| Compound | System | Functional | Remark | Mean partial charge from Bader analysis on the oxygen attached to it before momentum transfer [e] |
|---|---|---|---|---|
| amorphous HfO2 with 6.7 OH per 100 Å², then with 5.0 OH per 100 Å² replaced by F | recoil ejection of HfF from the surface, kick along the outward normal to the group HfF as a whole with ligands that it shared with its neighbours, which has 5 Hf-O and 1 F-Hf bonds to the surface and whose Hf lies 4.36 Å below the highest atom, 1.19 nm² cell at 0 K | r²SCAN | a learned potential made the glass | -1.32 |